## monoclinic Ti5Te6Se2 (C2/m)
r²SCAN+rVV10 results
Ti 3d electron count per atom (filled states): 2.8
centroid of the occupied Ti 3d PDOS (E_F = 0): -2.28 eV
Te 5s electron count per atom (filled states): 1.8
centroid of the occupied Te 5s PDOS (E_F = 0): -11.54 eV
Te 5p electron count per atom (filled states): 4.4
centroid of the occupied Te 5p PDOS (E_F = 0): -3.18 eV

## Sc3Fe2Si4 (C2/m)
r2SCAN results
d ln μ/d ln V of the magnetic moment μ: 2.77
bulk modulus of elasticity: 110 GPa